First-principles data

DFT (PBEsol) predicts that VPt2 (Cmcm) has an electron-phonon coupling constant λ of 0.419 and an electrons' mean free path at 300 K of 3.658 nm.
DFT-LDA gives Ba3Sb2O8 (R-3m) (+2.4% biaxial strain in the (0001) plane, other dimensions held) an energy relative to the unstrained cell of 7.873 meV/atom and a mean in-plane stress, positive in tension of 3.298 GPa.